Simulation summary

Crystal, Symmetry, Theory, Remark, Result
Ti3Te5Se, R3, rVV10, without LO-TO splitting, ω_max(Γ) 256 cm⁻¹
NiO, Cmcm, PBEsol, -, net magnetization 0.00 Bohr magnetons per atom
MgScIrRh, F-43m, HSE06, without LO-TO splitting, ω_max(Γ) 315 cm⁻¹
PH2F3, Cmcm, HSE06+D3, without LO-TO splitting, ω_max(Γ) 2658 cm⁻¹